Simulation summary

When NbTaS4 (P-3m1) (-1% (0001) biaxial strain) is calculated with rVV10, the cell volume per atom is 19 Å³ per atom.
When InRb2H5 (P4/mmm) (lattice parameters set to K2InH5 values) is calculated with PET-OMAD-S (machine-learned potential), the bulk elastic modulus is 23 GPa.